Computed values

rhombohedral ordered PbS₀.₆Te₀.₄(010) (space group R-3m), 4.3 Å slab / DFT-HSE06 / electron affinity 3.03 eV
rhombohedral Au1 Ga1 S2(11-20) (space group R-3m), 5.4 Å slab / r2SCAN+D3(BJ) (remark: doubtful: the cell's symmetry or starting geometry may have kept it from a lower structure) / electron affinity 4.45 eV